Computed values

With r2SCAN+U, we obtain for CrRu2O6 [P4_2/mnm] a total magnetic moment per atom of 0.00 μB/atom.
With r2SCAN+rVV10, we obtain for CsAcO2 [R-3m] a total magnetic moment per atom of 0.00 μB/atom.
With DFT-r2SCAN, we obtain for Ni7Cu [P4/mmm] a total magnetic moment per atom of 0.59 μB/atom.
With DFT-r2SCAN, we obtain for TiSiO4 (titanium orthosilicate) [Cmcm] a total magnetic moment per atom of 0.00 μB/atom.
With r2SCAN+rVV10, we obtain for Hg2O (mercury(I) oxide) [P3_112] a total magnetic moment per atom of 0.00 μB/atom.
With DFT-r2SCAN, we obtain for KCdInP2 [I-4m2] a total magnetic moment per atom of 0.00 μB/atom.
With r2SCAN+rVV10, we obtain for Sr(OH)Cl·2H2O [Cm] a total magnetic moment per atom of 0.00 μB/atom.
Calculations on half-Heusler YPdSb with DFT-PBE yield a total magnetic moment per atom of 0.00 μB/atom.